1. bilayer of WSiGeN4 (N-Si-N-W-N-Ge-N from the bottom) on WSiGeN4 (N-Ge-N-W-N-Si-N from the bottom) midway between AbBcBbA BcCaCcB and AbBcBbA CaAbAaC stacking, sites lettered from the bottom, anions in capitals: optB86b-vdW (remark: not checked against measurements) relative stacking energy (reference: AbBcBbA BcCaCcB) 13.60 meV per unit cell, distance from the top atomic plane of the lower layer to the bottom atomic plane of the upper layer 3.073 Å
2. bilayer of WSiGeN4 (N-Ge-N-W-N-Si-N from the bottom) on WSi2N4 midway between AbBcBbA BcCaCcB and AbBcBbA CaAbAaC stacking, sites lettered from the bottom, anions in capitals, strained to a common lattice: LDA (remark: not checked against measurements) relative stacking energy (reference: AbBcBbA BcCaCcB) 13.77 meV per unit cell, distance from the top atomic plane of the lower layer to the bottom atomic plane of the upper layer 3.037 Å, dipole potential step (upper vacuum relative to lower vacuum) 543.2 mV
3. a parallel bilayer of MoSi2N4 in AbBcBbA AbBcBbA stacking, at +4% biaxial strain, sites lettered from the bottom, anions in capitals: LDA (remark: not checked against measurements) relative stacking energy (reference: AbBcBbA BcCaCcB) 57.53 meV per unit cell, distance from the top atomic plane of the lower layer to the bottom atomic plane of the upper layer 3.709 Å
4. bilayer of MoSiGeN4 (N-Ge-N-Mo-N-Si-N from the bottom) on WSi2N4 in AbBcBbA AbBcBbA stacking, sites lettered from the bottom, anions in capitals, strained to a common lattice: r2SCAN+rVV10 (remark: not checked against measurements) relative stacking energy (reference: AbBcBbA BcCaCcB) 70.53 meV per unit cell, distance from the top atomic plane of the lower layer to the bottom atomic plane of the upper layer 3.429 Å, dipole potential step (upper vacuum relative to lower vacuum) 564.0 mV